Simulation summary

crystal; symmetry; functional; widest gap in the phonon density of states [1/cm]
BaLaCuO4; I4mm; r2SCAN meta-GGA; 15
MoO3-II; P21/m; r2SCAN+rVV10; 16